First-principles data

monoclinic ZrNb2MoN4 [Cm, #8], under biaxial strain of +2% in the (100) plane by r2SCAN meta-GGA → distance from Zr to its farthest first-shell neighbor 2.331 Å, relative change in the (100) interplanar spacing -1.084 %